Within r2SCAN, an H atom (neighbours Ga at 1.60 Å (which has 3 O), Ga at 2.05 Å (5 O); nearest O at 2.58 and 2.64 Å) at interstitial H (charge -1; as H on metal; nearest metals Ga at 1.6 Å, Ga at 2.0 Å, Ga at 3.1 Å, Ga at 3.6 Å and Ga at 3.6 Å) in amorphous Ga2O3 (remark: such values missed their lab check, which had only other elements; a learned potential made the glass; usually not the lowest form at this charge) is found to have a ²H quadrupolar coupling constant (C_Q) of 0.057 MHz and an EFG asymmetry parameter η of 0.43.

Within LAK on r2SCAN geometries, an H atom (neighbours Ga at 1.53 Å (which has 3 O), In at 2.31 Å (6 O); nearest O at 2.46 and 2.47 Å) at an O vacancy with one H 4.1 Å away (charge -1; as H on metal; the missing O was bonded to 1 In and 2 Ga; the metals nearest to the vacant site are In at 1.6 Å, In at 1.6 Å, In at 2.9 Å, In at 3.2 Å and Ga at 3.5 Å) in amorphous indium gallium oxide with an atomic In:Ga ratio of 2:1 (remark: such values missed their lab check, which had only other elements; a learned potential made the glass; metals trap two of the electrons, and in HSE06 such forms are almost never as stable as charge +1) is found to have a ²H quadrupolar coupling constant (C_Q) of 0.091 MHz and an EFG asymmetry parameter η of 0.21.

Within LAK on r2SCAN geometries, an H atom (of a hydroxyl; nearest O at 0.972 and 2.21 Å; its O has Ga at 2.01 Å (which has 5 O), In at 2.18 Å (6 O), In at 2.38 Å (6 O)) at interstitial H (charge +1; as a hydroxyl; nearest metals Ga at 2.5 Å, In at 2.6 Å, In at 2.8 Å, In at 2.8 Å and In at 3.1 Å) in amorphous In-Ga-Zn oxide (In:Ga:Zn = 2:3:1) (remark: such values missed their lab check, which had only other elements; a learned potential made the glass) is found to have a ²H quadrupolar coupling constant (C_Q) of 0.276 MHz and an EFG asymmetry parameter η of 0.09.

Within LAK on r2SCAN geometries, an H atom (neighbours Zn at 1.65 Å (which has 3 O), In at 2.00 Å (5 O), In at 2.17 Å (4 O); nearest O at 2.61 and 2.86 Å) at an O vacancy holding two H (charge +2; as one H on metal and a hydroxyl; the missing O was bonded to 2 In and 1 Zn; nearest metals Zn at 1.9 Å, In at 2.0 Å, In at 2.0 Å, In at 3.2 Å and Zn at 3.9 Å) in amorphous indium zinc oxide with an atomic In:Zn ratio of 1:2 (remark: such values missed their lab check, which had only other elements; a learned potential made the glass) is found to have a ²H quadrupolar coupling constant (C_Q) of 0.051 MHz and an EFG asymmetry parameter η of 0.85.

Within HSE06 on r2SCAN geometries, an H atom (neighbours Zn at 1.59 Å (which has 2 O), Zn at 1.94 Å (2 O); nearest O at 2.79 and 2.85 Å) at an O vacancy holding one H (charge -1; as H on metal; the missing O was bonded to 1 Ga and 2 Zn; nearest metals Zn at 1.2 Å, Zn at 1.8 Å, Ga at 1.9 Å, Zn at 3.3 Å and Ga at 3.8 Å) in amorphous InGaZnO4 with a low mass density of 5.53 g cm⁻³ (remark: such values missed their lab check, which had only other elements; a learned potential made the glass; it may ionize in a larger cell; metals trap two of the electrons, and in HSE06 such forms are almost never as stable as charge +1) is found to have a ²H quadrupolar coupling constant (C_Q) of 0.052 MHz and an EFG asymmetry parameter η of 0.47.